Simulation summary

Q: What does PET-OMat-S (machine-learned potential) give for CuGa3Bi2Se2 [P-4m2]?
A: The K_0 is 43 GPa.

Task: estimate the B3LYP+SOC result for Mg2Sb2S4BrCl [Cm].
Answer: volume per atom 26 A^3/atom

Q: What does DFT-LDA give for ZrTiAgIn [P4mm] (on the lattice of ZrTiCuIn) (remark: doubtful)?
A: The ⟨v_F⟩ is 3.242 10⁵ m/s.

Task: estimate the PET-MAD-S 1.6 (machine-learned potential) result for ordered HgS0.4Se0.6 [No. 44].
Answer: volume per atom 28 A^3/atom